DFT results

hybrid DFT (HSE06) predicts that a Si dangling bond (backed by three O) with added O near the interface of SiO2 on the polar faces of 4H-SiC (4.6 Å into the amorphous SiO2 from interface 1, the Si face, (0001), of 4H-SiC against SiO2) (remark: one site in one model; a lower structure may be missing; the passivant also bonds to other atoms; this method missed its lab check) has an E(0/-1) − E$_{V}$ in terms of the 4H-SiC valence band edge of 0.53 eV. DFT (r2SCAN) predicts that a Si dangling bond (backed by three C) with N in place of the Si near the interface of Al2O3 on 4H-SiC(0001) (0.9 Å into the 4H-SiC from interface 1, the Si face, (0001), of 4H-SiC against Al2O3) (remark: one site in one model; a metastable level in HSE06; the same calculation in HSE06 missed its lab check) has an E(0/-1) − E$_{V}$ in terms of the 4H-SiC valence band edge of 2.50 eV.